Computed values

- Mg2Ge3O8 (P63mc, no. 186): HSE06 net magnetic moment 0.0 μB/atom
- ordered Sn0.5Si0.5O2 (Cmcm, no. 63): r2SCAN net magnetic moment 0.0 μB/atom
- Ba3Al2N4 (Pnna, no. 52): r2SCAN net magnetic moment 0.0 μB/atom
- rock-salt BaO (Fm-3m): HSEsol net magnetic moment 0.0 μB/atom
- Cu24Ti3IrMo4Se32 (Cm, no. 8): r2SCAN (remark: the magnetic order is undecided) net magnetic moment 0.0 μB/atom
- C5A3 (C5A3): HSE06 net magnetic moment 0.0 μB/atom
- Fe3CrV4O16 (P2/m): r2SCAN+U net magnetic moment 0.1 μB/atom
- Ho5NiBi2 (Pnma, no. 62): r2SCAN+rVV10 (remark: 4f moments left out) net magnetic moment 0.1 μB/atom
- Sc2(CN2)3 (scandium carbodiimide) (R-3c, no. 167): r2SCAN+rVV10 net magnetic moment 0.0 μB/atom
- Y8Si11 (P-6m2, no. 187): r2SCAN net magnetic moment 0.0 μB/atom
- ordered Cs0.75Rb0.25EuMo2O8 (C2, no. 5): r2SCAN (remark: the magnetic order is undecided) net magnetic moment 0.5 μB/atom
- LaV3O9 (P21/m, no. 11): r2SCAN net magnetic moment 0.0 μB/atom
- Y15GaZr16O56 (R-3m, no. 166): r2SCAN net magnetic moment 0.0 μB/atom
- columbite-type nickel(II) metavanadate (Pbcn, no. 60): r2SCAN+U+rVV10 (remark: the magnetic order is undecided) net magnetic moment 0.2 μB/atom
- Lu8Bi7TeO32 (C2, no. 5): r2SCANh net magnetic moment 0.0 μB/atom
- ScTi (Pbcm, no. 57): r2SCAN net magnetic moment 0.0 μB/atom
- Mg16Sn16SbP31 (C2): r2SCANh net magnetic moment 0.0 μB/atom
- Hf3TaC4 (P4/mmm, no. 123): r2SCAN net magnetic moment 0.0 μB/atom
- Tl2PbW2O8 (R-3m, no. 166): r2SCAN+rVV10 net magnetic moment 0.0 μB/atom
- Bi2In2Te5 (P-3m1, no. 164): vdW-DF-cx net magnetic moment 0.0 μB/atom
- Sm8Pd7InSb16 (I-4m2, no. 119): PBEsol (remark: 4f moments left out) net magnetic moment 0.0 μB/atom
- Y3Au4Al7 (Immm, no. 71): r2SCAN net magnetic moment 0.0 μB/atom
- Sn2O3 (ditin trioxide) (R-3, no. 148): optB86b-vdW net magnetic moment 0.0 μB/atom
- ScNbGe (P4/nmm, no. 129): r2SCAN net magnetic moment 0.2 μB/atom